[RPBE//rev-vdW-DF2] conversion of adsorbed C2H5 and adsorbed oxygen into adsorbed C2H4 and adsorbed OH on Rh(100) (remark: not checked against measurements): reaction energy (each species adsorbed separately) = -0.48 eV